formula; symmetry; method; magnetic moment [Bohr magnetons per atom]
tetragonal BaCrRuH7 (barium chromium ruthenium hydride); P42/mmc; r²SCAN; 0.30
hexagonal HfNiAs2 (hafnium nickel arsenide); P63/mmc; r2SCAN+rVV10; 0.00